First-principles data

Within RPBE at r2SCAN's lattice, the Si_Hf–V_O complex in zircon-type hafnium(IV) silicate (charge state -2, C1 symmetry) is found to have an average Si–O bond length over 2 bonds to the defect Si of 1.953 Å.